Computed values

## amorphous InGaZnO4, Zn atom (bonded to 4 O; 3.34 Å from the defect) at interstitial H (charge -1; as a hydroxyl; nearest metals Ga at 2.4 Å, Zn at 2.6 Å, In at 2.8 Å, Ga at 3.1 Å and Zn at 3.3 Å)
HSE06 on r2SCAN geometries results
remark: such values missed their lab check; a learned potential made the glass; metals trap two of the electrons, and in HSE06 such forms are almost never as stable as charge +1; includes a lasting rearrangement of the glass
quadrupole coupling C_Q of ⁶⁷Zn: -28.6 MHz

## a-SiO2 slab with 4.1 surface OH per nm², dichlorobis(cyclopentadienyl)hafnium adsorbed on a full inhibitor layer of (dimethylamino)trimethylsilane (bound by SiMe3(NMe2) + H* → SiC3H9* + C2H7N; 2.8 per nm²), 1.45 nm² cell, gas at 10 Pa
transition-state theory on ωB97M-V//r2SCAN+rVV10 results
remark: not checked against measurements; one patch of a glass that a learned potential made; the slab has a lower form; with estimated vibrations
log10 of the equilibrium fractional coverage by the intact molecule, ignoring reactions (250 °C): -7.3